Simulation summary

Formula; Case; Theory; Remark; Log10 of the zero-point-corrected reverse rate per second (at 125 °C); Log10 of the zero-point-corrected reverse rate per second (at 400 °C)
Si DB with Si_2O backbonding near the SiO2/Si(001) interface; 1.2 Å into the Si from interface 1, total charge 0, reaction: Si• + NH3 → Si-NH2 + H; r2SCAN + transition-state theory with a kT/h prefactor; "one path at one site in one model; the bonds that change differ from those named; the released atom ends up bonded, not free; only one step of a longer route, starting from an intermediate; the products have a lower arrangement; not checked against measurements"; 9.0; 10.8
regular C-O bond near the SiO2/4H-SiC(1-100) interface; 0.4 Å into the amorphous SiO2 from interface 1, total charge 0, reaction: C-O + H2O → C-OH + H-O; HISS + transition-state theory with a kT/h prefactor; "one path at one site in one model; may include a change elsewhere in the stack; more than one step, with one saddle converged; the products have a lower arrangement; not checked against measurements"; -7.5; 1.0
near-interface O vacancy in a-SiO2/β-Ga2O3(-201); 5.1 Å into the amorphous SiO2 from interface 1, total charge 0, reaction: Si-Si + H2O → Si-OH + H-Si; RPBE + transition-state theory with a kT/h prefactor; "one path at one site in one model; an end point may not be fully relaxed; the path dips below its end; not checked against measurements"; -12.7; -2.0
gallium dangling bond back-bonded to three nitrogen atoms near the interface of SiO2 on polar GaN faces; 0.7 Å into the GaN from interface 1, the Ga face, (0001), of GaN against SiO2, total charge 0, reaction: among the atoms of Ga-H + H′2, a step that breaks Ga-O, Ga-H and H-H and forms Ga-H and H-H; r2SCAN + transition-state theory with a kT/h prefactor; "one path at one site in one model; a more direct path may be much lower; the products have a lower arrangement; not checked against measurements"; 10.6; 11.8
a Ge dangling bond (backed by two Ge and one Si) near the interface of SiO2 on relaxed Si0.25Ge0.75(001); 0.5 Å into the Si0.25Ge0.75 from interface 2, total charge 0, reaction: Ge• + HCl → Ge-Cl + H; RPBE + transition-state theory with a kT/h prefactor; "one path at one site in one model; the released atom ends up bonded, not free; more than one step, with one saddle converged; not checked against measurements"; 1.7; 6.5
In dangling-bond defect (two In–As back bonds, one In–O) in the interfacial region of HfO2 on In-terminated InAs(001); 0.3 Å into the InAs from interface 1, the upper cation-terminated (001) face of InAs against HfO2, total charge +1, reaction: In-H → bare In + H in a nearby bond; HSE06 + transition-state theory with a kT/h prefactor; "one path at one site in one model; the bonds that change differ from those named; an end point may not be fully relaxed; not checked against measurements"; 9.1; 10.9
a Si dangling bond (backed by two O and one Si) near the interface of SiO2 on Si0.75Ge0.25(110) strained to Si; 1.4 Å into the amorphous SiO2 from interface 1, total charge 0, reaction: Si• + H2S → Si-SH + H; RPBE + transition-state theory with a kT/h prefactor; "one path at one site in one model; the bonds that change differ from those named; the released atom ends up bonded, not free; may include a change elsewhere in the stack; not checked against measurements"; -3.8; 3.2
O-vacancy defect near the GeO2/Ge(001) interface, structure 2; 1.5 Å into the Ge from interface 1, total charge 0, reaction: Ge-Ge + H2 → Ge-H + H-Ge; RPBE + transition-state theory with a kT/h prefactor; "one path at one site in one model; the products have a lower arrangement; not checked against measurements"; -0.4; 5.3
In dangling-bond defect (two In–P back bonds, one In–O) in the interfacial region of Al2O3 on In-terminated InP(001); 0.4 Å into the InP from interface 2, the lower cation-terminated (001) face of InP against Al2O3, total charge 0, reaction: In-H + H2O → In-OH + H2; RPBE + transition-state theory with a kT/h prefactor; "one path at one site in one model; an end point may not be fully relaxed; not checked against measurements"; -3.8; 3.2
O vacancy near the interface of the (001) face of monoclinic HfO2 on amorphous SiO2; 0.5 Å into the monoclinic HfO2 from interface 2, total charge +2, reaction: H in the O vacancy + H on a nearby anion → the vacancy + H2; HSE06 + transition-state theory with a kT/h prefactor; "one path at one site in one model; an end point may not be fully relaxed; more than one step, with one saddle converged; not checked against measurements"; 2.1; 6.7
regular N site near the Si4O5N2/Si(001) interface; 0.1 Å into the amorphous Si4O5N2 from interface 2, total charge +1, reaction: H in a bond of the channel → H on the interface's N; r2SCAN + transition-state theory with a kT/h prefactor; "one path at one site in one model; not checked against measurements"; -7.9; 0.8
O vacancy near the interface in HfO2/SiO2/Si(110); 0.1 Å into the amorphous HfO2 from interface 2, the first interface of SiO2 with HfO2, total charge +1, reaction: H in the O vacancy → the vacancy + H on a nearby anion; r2SCAN + transition-state theory with a kT/h prefactor; "one path at one site in one model; an end point may not be fully relaxed; the path dips below its end; not checked against measurements"; 1.6; 6.4
Ge dangling bond backed by two Si and one Ge near the interface of SiO2 on relaxed Si0.5Ge0.5(001); 0.5 Å into the Si0.5Ge0.5 from interface 2, total charge 0, reaction: Ge• + NH3 → Ge-NH2 + H; r2SCAN+rVV10 + transition-state theory with a kT/h prefactor; "one path at one site in one model; the bonds that change differ from those named; the released atom ends up bonded, not free; not checked against measurements"; 9.1; 10.9
gallium dangling bond back-bonded to three nitrogen atoms near the interface of SiO2 on polar Al0.25Ga0.75N faces; 0.6 Å into the Al0.25Ga0.75N from interface 1, the metal face, (0001), of Al0.25Ga0.75N against SiO2, total charge 0, reaction: among the atoms of Ga• + HCl, a step that breaks Ga-Cl, Ga-H, Ga-O and Cl-H and forms Al-Cl and O-H; HISS + transition-state theory with a kT/h prefactor; "one path at one site in one model; a more direct path may be much lower; not checked against measurements"; 1.4; 6.3
a Si dangling bond (backed by three Si) near the interface of Al2O3 on Si(001); 0.9 Å into the Si from interface 1, the upper (001) face of Si against Al2O3, total charge 0, reaction: Si-H + NH3 → Si-NH2 + H2; r2SCAN+rVV10 + transition-state theory with a kT/h prefactor; "one path at one site in one model; an end point may not be fully relaxed; more than one step, with one saddle converged; not checked against measurements"; -5.7; 2.1
V_O near the interface of HfO2/SiO2 on Si0.75Ge0.25(001) pseudomorphically strained to Si; 0.7 Å into the amorphous SiO2 from interface 1, the upper (001) face of Si0.75Ge0.25 against SiO2, total charge 0, reaction: Si-Si + HF → Si-F + H-Si; HSE06 + transition-state theory with a kT/h prefactor; "one path at one site in one model; the products have a lower arrangement; not checked against measurements"; -21.3; -7.1